Simulation summary

r2SCAN+rVV10 gives (010) cleavage of phosphorus (Cmce, #64) (black-phosphorus-type structure, axes a < c < b) (remark: this method missed its lab check; leaves out plastic flow and lattice trapping) an ideally brittle (Griffith) mode I toughness, minimised over crack front orientation of 0.096 MPa m^0.5 and a highest mode-I Griffith critical stress intensity K<sub>G</sub> among all crack-front directions of 0.146 MPa m^0.5.
PBEsol at r2SCAN's lattice predicts that Si on Ga's site next to a vacancy of Ga in zinc-blende GaP (F-43m) (charge 0, Cs symmetry, local vibrational mode: the 3rd highest of 4) (remark: the ground state's spin is unsure) has a vibrational wavenumber in the harmonic approximation using a cell with 64 sites and a single k point of 426 1/cm.
PBEsol on r2SCAN geometries gives Li-for-Ru substitution in amorphous Ru<sub>37</sub>Ta<sub>37</sub>N<sub>26</sub> (mean over sites) (remark: not checked against measurements; a learned potential made the glass; only 1 site gave a value; sites were chosen for an easy hop of the host's atom) a binding energy to a neighboring Ru vacancy (positive = attractive) of 0.19 eV.
r2SCAN meta-GGA gives an O atom (bonded to 2 In and 2 Zn; 2.69 Å from the defect) at an O vacancy with one H 2.4 Å away (charge -1; as H on metal; the missing O was bonded to 1 Ga and 2 Zn; the metals nearest to the vacant site are Zn at 1.5 Å, Ga at 1.6 Å, Zn at 1.6 Å, Zn at 3.5 Å and Ga at 3.6 Å) in low-density amorphous InGaZnO<sub>4</sub> (5.24 g/cm³) (remark: such values missed their lab check; a learned potential made the glass; metals trap two of the electrons, and in HSE06 such forms are almost never as stable as charge +1) a ¹⁷O quadrupole coupling constant (C_Q) of -1.54 MHz and an asymmetry η<sub>Q</sub> of the quadrupole coupling tensor of 0.85.
HSE06 hybrid DFT gives Ru on Ti's site in tetragonal SrTiO3 (I4/mcm) (charge +2, spin 1, about C1 symmetry, nucleus: Ru with 6 O at 1.86 to 1.97 Å, part of the defect and with the most spin) (remark: transition-metal guests' couplings missed their lab check; some of the distortion may be the host's own; the orbital term is left out, and may be large) a ¹⁰¹Ru Fermi-contact hyperfine parameter of 68.0 MHz and an axial component b of the ¹⁰¹Ru hyperfine tensor (A∥ = A<sub>iso</sub> + 2b) of -15.4 MHz.
r2SCAN meta-GGA predicts that vacancy-mediated migration of beryllium in scandium trialuminide (Pm-3m, #221) (on Al's site, paired with a vacancy of Al, rich limits set by the pure elements or spontaneous vacancies, ignoring other compounds) (remark: this method missed its lab check; diffusion in real samples may be far faster) has an activation energy for diffusion including vacancy formation in the aluminum-rich limit of 2.68 eV and an activation energy for diffusion including vacancy formation in the scandium-rich limit of 2.02 eV.
rev-vdW-DF2 predicts that RuCl2(CO)3 adsorbed on Ru(0001) precovered with 13.8 Al per nm² (1.02 nm² cell) (remark: this method missed its lab check on clean surfaces; an adsorbed state may be short-lived; it may split as it lands) has a binding energy to the surface (negative if bound) of -3.50 eV and a ΔE<sub>ads</sub> relative to the clean surface (positive = weaker adsorption) of 1.33 eV.
transition-state theory on rev-vdW-DF2//r2SCAN+rVV10 gives the reaction O-AlMeCl* + H2O2 → O-AlCl(OMe)* + H2O (oxidant's insertion; following O-H* + AlMe2Cl → O-AlMeCl* + CH4; the grafted Al is bonded to one O and one OH of the surface) on α-cristobalite SiO<sub>2</sub>(101) surface with 4.9 single silanol groups/nm² (1.63 nm² cell) (remark: not checked against measurements; a higher saddle may lie on the way) a log10 k for the surface reaction of the adsorbed reactant (k in s⁻¹, 300 °C) of 4.0 and a log10 k for the surface reaction of the adsorbed reactant (k in s⁻¹, 400 °C) of 5.4.